Simulation summary

crystal & symmetry & theory & remark & energy of mixing from In2TiSe3 and In2HfSe3 in the P21/m structure [meV/atom] \\
\hline
monoclinic ordered In$_2$Hf$_{0.5}$Ti$_{0.5}$Se$_3$ & Pm & MN15 & doubtful: it includes the strain energy of another functional's geometry & 1.473 \\